Calculated properties

With r2SCAN+SOC, we obtain for tetragonal Ti4VPd3 (space group P4/mmm, #123) an average DOS within approximately ±0.2 eV of the Fermi level of 1.122 states/eV per atom.
Calculations on CsK3Au2As2 (space group Pm) with TASK yield a m_e* of 0.40 m0.
Calculations on tetragonal V2Sn (space group I4/mmm, #139) ((100) in-plane biaxial strain of -2%) with PBEsol yield a mean atomic volume of 15.1 A^3/atom.
Calculations on Cd3BiBr2Cl (space group Pm) with PET-OMAD-S (machine-learned potential) yield a mean atomic volume of 37.4 A^3/atom.
With HSE06, we obtain for trigonal SrPbCu2As2 (space group P-3m1, #164) (same cell size and shape as SrBaCu2As2) a lowest optical phonon frequency at Γ (imaginary shown as negative) of 31.92 cm^-1.
With rev-vdW-DF2, we obtain for tetragonal MgAl2Se4 (space group I-42m, #121) a mean atomic volume of 25.1 A^3/atom.
With LDA, we obtain for MgHgTeSe (space group Cm) a formation enthalpy of -0.62 eV/atom.
With MACE-MPA-0 (machine-learned potential), we obtain for Ta4N2PAs (space group P-6m2) a C44 of 142.6 GPa, a Poisson's ratio ν_H in the Hill approximation of 0.344, an isotropic aggregate V_P of 5.412 km/s, a speed of sound (shear waves, polycrystal) of 2.638 km/s and a Debye temperature from elastic constants of 371.6 K.
Calculations on tetragonal Hf3TiCN3 (space group P4/mmm, #123) with MACE-MPA-0 (machine-learned potential) (remark: without LO-TO splitting) yield a highest-frequency Γ mode without LO–TO splitting of 594 cm^-1.
With HSE06, we obtain for tetragonal TaV (space group P4/nmm, #129) (superlattice, 4/4 stacking) a calculated band gap of 0.00 eV.
Calculations on tetragonal LaAu2ZnGa (space group I-4m2, #119) with vdW-DF-cx (remark: doubtful: it relaxed to a cell whose proportions differ from the given one's by over 8%) yield a lowest optical phonon frequency at Γ (imaginary shown as negative) of 53.98 cm^-1.
Calculations on In3GaS3Se3 (space group R3) (-1% biaxial strain in the (0001) plane) with PBEsol yield a calculated band gap of 0.00 eV.